Computed values

FeNi7 (Fm-3m) | r2SCAN+DMFT at 600 K with a fixed double counting (remark: sensitive to the assumed scattering) | thermoelectric power factor S²σ of the paramagnetic phase at 600 K from DMFT 10.3 μW/(cm K²)
CrTi4N5 (I4/mmm), double counting: fixed, bands: r2scan, kelvin: 600 | r2SCAN+DMFT at 600 K with a fixed double counting (remark: with mostly assumed scattering) | thermoelectric power factor S²σ of the paramagnetic phase at 600 K from DMFT 0.0 μW/(cm K²) | κe(600 K) from paramagnetic DMFT 35.8 W m⁻¹ K⁻¹
SrMnSb2 (P4/nmm) | r2SCAN+DMFT at 600 K with a fixed double counting (remark: with mostly assumed scattering, and sensitive to the k-mesh) | thermoelectric power factor S²σ of the paramagnetic phase at 600 K from DMFT 4.3 μW/(cm K²)
Dy3Pt5Ga6 (Immm), double counting: fixed, bands: r2scan, kelvin: 600 | r2SCAN+DMFT at 600 K with a fixed double counting (remark: with mostly assumed scattering) | thermoelectric power factor S²σ of the paramagnetic phase at 600 K from DMFT 0.0 μW/(cm K²) | κe(600 K) from paramagnetic DMFT 38.2 W m⁻¹ K⁻¹
Nb4N5 (I4/m), double counting: following, bands: pbesol, kelvin: 600 | PBEsol+DMFT at 600 K (remark: with mostly assumed scattering) | thermoelectric power factor S²σ of the paramagnetic phase at 600 K from DMFT 0.2 μW/(cm K²) | κe(600 K) from paramagnetic DMFT 44.7 W m⁻¹ K⁻¹
Gd2Mn2C3 (C2/m), double counting: fixed, bands: pbesol, kelvin: 600 | PBEsol+DMFT at 600 K with a fixed double counting (remark: with mostly assumed scattering) | thermoelectric power factor S²σ of the paramagnetic phase at 600 K from DMFT 0.3 μW/(cm K²) | κe(600 K) from paramagnetic DMFT 12.9 W m⁻¹ K⁻¹